compound, system, functional, remark, Ti-C bond length within the adsorbate [Å], C-H bond length within the adsorbate [Å], Ti-Cl bond length within the adsorbate [Å]
Ti(CH3)Cl3/Al-terminated Al3Ti(110) with an Cl precoverage of 10.0 nm⁻², simulation cell of 1.4 nm² in the surface plane, rev-vdW-DF2, the surface itself rearranges; an adsorbed state may be short-lived; the layer has a lower arrangement that the search missed; may include a further rebuilding of the surface, 2.04, 1.10, 2.20